Simulation summary

According to transition-state theory on ωB97M-V//r2SCAN+rVV10, the reaction O-H* + Ru(EtCp)(NC4H4) → O-Ru(EtCp)* + pyrrole (Ru(EtCp)(NC4H4) = (ethylcyclopentadienyl)(pyrrolyl)ruthenium) on methyl-functionalized amorphous SiO2 (model of SiOCH) with 2.8 Si-CH3/nm² and 1.4 OH/nm² (1.45 nm² cell, gas at 10 Pa) (remark: r2SCAN+rVV10 missed its lab check on sticking probabilities; one patch of a glass that a learned potential made; the slab may have a lower form) has a log10 of the net rate per site in s⁻¹ at 150 °C, ignoring competing reactions of -10.4, a log10 of the net rate per site in s⁻¹ at 250 °C, ignoring competing reactions of -7.8, a log10 of the net rate per site in s⁻¹ at 350 °C, ignoring competing reactions of -6.0 and a log10 of the net rate per site in s⁻¹ at 450 °C, ignoring competing reactions of -5.0.
At the transition-state theory on r2SCAN+rVV10 level, the reaction EtOH → OEt* + H* (by O-H scission; EtOH = ethanol) on a-Ta2O5 (4.7 OH/nm²) (1.27 nm² cell, gas at 10 Pa) (remark: this method missed its lab check on sticking probabilities; a lower path may exist; one patch of a glass that a learned potential made; the product can fall back, so it assumes a further step that takes 1 s; the slab has a lower form; with estimated vibrations) shows a log10 of the net rate per site in s⁻¹ at 150 °C, ignoring competing reactions of -1.4, a log10 of the net rate per site in s⁻¹ at 250 °C, ignoring competing reactions of -3.3, a log10 of the net rate per site in s⁻¹ at 350 °C, ignoring competing reactions of -5.0 and a log10 of the net rate per site in s⁻¹ at 450 °C, ignoring competing reactions of -6.2.
At the transition-state theory on r2SCAN+rVV10 level, the reaction O-[C3H9Si]* + HfCp2Me2 → O-Hf(C5H5)2Me* + [C3H9Si]Me (HfCp2Me2 = bis(cyclopentadienyl)dimethylhafnium) at a full inhibitor layer of (dimethylamino)trimethylsilane (bound by SiMe3(NMe2) + H* → SiC3H9* + C2H7N; 2.5 per nm²) on a-HfO2 (6.7 OH/nm²) (1.19 nm² cell, gas at 10 Pa) (remark: not checked against measurements; from a constrained structure, not a true saddle; one patch of a glass that a learned potential made; the final products' energy is unknown; with estimated vibrations) shows a log10 of the net rate per site in s⁻¹ at 150 °C, ignoring competing reactions of -40.3, a log10 of the net rate per site in s⁻¹ at 250 °C, ignoring competing reactions of -33.1 and a log10 of the net rate per site in s⁻¹ at 350 °C, ignoring competing reactions of -28.2.
At the transition-state theory on optB88-vdW//r2SCAN+rVV10 level, the reaction [C6H4N3]H* + Hf(NMe2)4 → [C6H4N3]Hf(NMe2)3* + HNMe2 (Hf(NMe2)4 = tetrakis(dimethylamido)hafnium) at a full inhibitor layer of benzotriazole (bound by benzotriazole → C6H5N3*; 2.0 per nm²) on clean (110) surface of tungsten (1.48 nm² cell, gas at 10 Pa) (remark: not checked against measurements; with estimated vibrations) shows a log10 of the net rate per site in s⁻¹ at 150 °C, ignoring competing reactions of 4.0, a log10 of the net rate per site in s⁻¹ at 250 °C, ignoring competing reactions of 2.3 and a log10 of the net rate per site in s⁻¹ at 350 °C, ignoring competing reactions of 0.9.
At the transition-state theory on r2SCAN+rVV10 level, the reaction [C4H9S]* + MoCl5 → Cl* + [C4H9S]MoCl4 at a full inhibitor layer of butanethiol (bound by BuSH → C4H9S* + ½ H2; 6.1 per nm²), less one molecule per cell, on clean (111) surface of copper (1.48 nm² cell, gas at 10 Pa) (remark: not checked against measurements; each molecule is taken to wait as the bound ion; from a constrained structure, not a true saddle; the adsorbed precursor is ionized, so this holds only at about one per cell; the top may be a constrained point on the way into the layer; with estimated vibrations) shows a log10 of the net rate per site in s⁻¹ at 250 °C, ignoring competing reactions of 3.3, a log10 of the net rate per site in s⁻¹ at 400 °C, ignoring competing reactions of 4.1 and a log10 of the net rate per site in s⁻¹ at 550 °C, ignoring competing reactions of 4.0.
According to transition-state theory on ωB97M-V//r2SCAN+rVV10, the reaction O-H* + Si3H8 → O-SiH2(SiH3)* + SiH4 on a-Al2O3 (7.2 OH/nm²) (1.11 nm² cell, gas at 10 Pa) (remark: r2SCAN+rVV10 missed its lab check on sticking probabilities; a higher saddle may lie on the way; includes a surface proton's move; one patch of a glass that a learned potential made; other bonds change too; the slab has a lower form; with estimated vibrations) has a log10 of the net rate per site in s⁻¹ at 150 °C, ignoring competing reactions of -4.5, a log10 of the net rate per site in s⁻¹ at 250 °C, ignoring competing reactions of -3.9, a log10 of the net rate per site in s⁻¹ at 350 °C, ignoring competing reactions of -3.5 and a log10 of the net rate per site in s⁻¹ at 450 °C, ignoring competing reactions of -3.2.
At the transition-state theory on r2SCAN+rVV10 level, the reaction MoCl5 → MoCl5* (in which the surface's Si-Si bond parts) on H-passivated Si(100)-2×1 with each dimer atom bonded to one H (1.18 nm² cell, gas at 10 Pa) (remark: this method missed its lab check on sticking probabilities; a spin crossing wasn't calculated; a structure isn't fully relaxed; other bonds change too; the product can fall back, so it assumes a further step that takes 1 s; with estimated vibrations) shows a log10 of the net rate per site in s⁻¹ at 150 °C, ignoring competing reactions of -9.3, a log10 of the net rate per site in s⁻¹ at 250 °C, ignoring competing reactions of -10.0, a log10 of the net rate per site in s⁻¹ at 350 °C, ignoring competing reactions of -10.6 and a log10 of the net rate per site in s⁻¹ at 450 °C, ignoring competing reactions of -10.9.
At the transition-state theory on r2SCAN+rVV10 level, the reaction O-H* + Mo(C6H6)2 → O-Mo(C6H6)(C6H6·H)* on Cu2O(100) with 5.6 bridging OH per nm² (a model of copper's native oxide) (1.43 nm² cell, gas at 10 Pa) (remark: this method missed its lab check on sticking probabilities; a lower path may exist; a structure isn't fully relaxed; the product can fall back, so it assumes a further step that takes 1 s; with estimated vibrations) shows a log10 of the net rate per site in s⁻¹ at 150 °C, ignoring competing reactions of -10.6, a log10 of the net rate per site in s⁻¹ at 250 °C, ignoring competing reactions of -11.0, a log10 of the net rate per site in s⁻¹ at 350 °C, ignoring competing reactions of -11.1 and a log10 of the net rate per site in s⁻¹ at 450 °C, ignoring competing reactions of -11.3.
According to transition-state theory on r2SCAN+rVV10, the reaction [C6H17N2Si]* + Mo(MeCp)(CO)2(NO) → [C6H17N2Si]Mo(MeCp)(CO)(NO)* + CO (Mo(MeCp)(CO)2(NO) = dicarbonyl(methylcyclopentadienyl)(nitrosyl)molybdenum) at a full inhibitor layer of bis(dimethylamino)dimethylsilane (bound by SiMe2(NMe2)2 → SiC6H17N2* + ½ H2; 2.0 per nm²) on clean (110) surface of molybdenum (1.54 nm² cell, gas at 10 Pa) (remark: not checked against measurements; an unconfirmed saddle; the separated products may be too high; with estimated vibrations) has a log10 of the net rate per site in s⁻¹ at 150 °C, ignoring competing reactions of -24.2, a log10 of the net rate per site in s⁻¹ at 250 °C, ignoring competing reactions of -20.5 and a log10 of the net rate per site in s⁻¹ at 350 °C, ignoring competing reactions of -17.9.
At the transition-state theory on rev-vdW-DF2//r2SCAN+rVV10 level, the reaction [CH3O]* + Mo(PhEt)2 → [CH3O]Mo(PhEt)* + PhEt (Mo(PhEt)2 = bis(ethylbenzene)molybdenum) at a full inhibitor layer of trimethoxy(propyl)silane (bound by Si(nPr)(OMe)3 → SiC5H13O2* + CH3O*; 1.7 per nm²) on pristine TiN(100) (1.78 nm² cell, gas at 10 Pa) (remark: not checked against measurements; no saddle was found; the products lie above the transition state; with estimated vibrations) shows a log10 of the net rate per site in s⁻¹ at 150 °C, ignoring competing reactions of -18.5, a log10 of the net rate per site in s⁻¹ at 250 °C, ignoring competing reactions of -15.3 and a log10 of the net rate per site in s⁻¹ at 350 °C, ignoring competing reactions of -13.0.
According to transition-state theory on optB88-vdW//r2SCAN+rVV10, the reaction Hf(MeCp)2Me(OMe) → C14H19HfO* + H* (by C-H scission; Hf(MeCp)2Me(OMe) = methoxo(methyl)bis(methylcyclopentadienyl)hafnium) at a full inhibitor layer of 3-hexyne (bound by hexyne → C6H9* + ½ H2; 3.2 per nm²), less one molecule per cell, on clean (0001) surface of ruthenium (1.57 nm² cell, gas at 10 Pa) (remark: not checked against measurements; assumes that the H is carried off; with estimated vibrations) has a log10 of the net rate per site in s⁻¹ at 150 °C, ignoring competing reactions of -5.8, a log10 of the net rate per site in s⁻¹ at 250 °C, ignoring competing reactions of -5.6 and a log10 of the net rate per site in s⁻¹ at 350 °C, ignoring competing reactions of -5.4.
At the transition-state theory on rev-vdW-DF2//r2SCAN+rVV10 level, the reaction O-H* + MoO2Cl2 → O-MoO2Cl* + HCl at a full inhibitor layer of bis(dimethylamino)dimethylsilane (bound by SiMe2(NMe2)2 + H* → SiC4H12N* + C2H7N; 2.0 per nm²) on a-TiO2 (4.1 OH/nm²) (1.46 nm² cell, gas at 10 Pa) (remark: not checked against measurements; one patch of a glass that a learned potential made; with estimated vibrations) shows a log10 of the net rate per site in s⁻¹ at 250 °C, ignoring competing reactions of -1.8, a log10 of the net rate per site in s⁻¹ at 400 °C, ignoring competing reactions of -1.4 and a log10 of the net rate per site in s⁻¹ at 550 °C, ignoring competing reactions of -1.1.
At the transition-state theory on ωB97M-V//r2SCAN+rVV10 level, the reaction O-[C3H9Si]* + Ru(EtCp)2 → O-Ru(EtCp)* + [C3H9Si]EtCp (Ru(EtCp)2 = bis(ethylcyclopentadienyl)ruthenium) at a full inhibitor layer of (dimethylamino)trimethylsilane (bound by SiMe3(NMe2) + H* → SiC3H9* + C2H7N; 2.0 per nm²) on β-Si3N4(0001) surface terminated with 6.0 OH nm⁻² and 6.0 NH nm⁻² (1.50 nm² cell, gas at 10 Pa) (remark: not checked against measurements; from a constrained structure, not a true saddle; the final products' energy is unknown; the slab has a lower form; with estimated vibrations) shows a log10 of the net rate per site in s⁻¹ at 150 °C, ignoring competing reactions of -58.5, a log10 of the net rate per site in s⁻¹ at 250 °C, ignoring competing reactions of -47.5 and a log10 of the net rate per site in s⁻¹ at 350 °C, ignoring competing reactions of -40.1.
At the transition-state theory on optB88-vdW//r2SCAN+rVV10 level, the reaction [C6H6N]* + MoO2Cl2 → Cl* + [C6H6N]MoO2Cl* at a full inhibitor layer of aniline (bound by aniline → C6H6N* + H*; 4.5 per nm²) on bare C54-phase TiSi2(001) (1.57 nm² cell, gas at 10 Pa) (remark: not checked against measurements; from a constrained structure, not a true saddle; the slab has a lower form; the top may be a constrained point on the way into the layer; with estimated vibrations) shows a log10 of the net rate per site in s⁻¹ at 250 °C, ignoring competing reactions of -8.2, a log10 of the net rate per site in s⁻¹ at 400 °C, ignoring competing reactions of -6.5 and a log10 of the net rate per site in s⁻¹ at 550 °C, ignoring competing reactions of -5.8.
At the transition-state theory on HSE06-D3(BJ)//r2SCAN+rVV10 level, the reaction O-H* + MoCl5 → O-MoCl4* + HCl at a full inhibitor layer of (dimethylamino)trimethylsilane (bound by SiMe3(NMe2) + H* → SiC3H9* + C2H7N; 3.0 per nm²) on hydroxylated monoclinic ZrO2(-111), with 4.5 bridging OH per nm² (1.33 nm² cell, gas at 10 Pa) (remark: not checked against measurements; a surface atom is drawn up, over an unknown barrier; from a constrained structure, not a true saddle; other bonds change too; with estimated vibrations) shows a log10 of the net rate per site in s⁻¹ at 250 °C, ignoring competing reactions of -17.1, a log10 of the net rate per site in s⁻¹ at 400 °C, ignoring competing reactions of -13.4 and a log10 of the net rate per site in s⁻¹ at 550 °C, ignoring competing reactions of -11.0.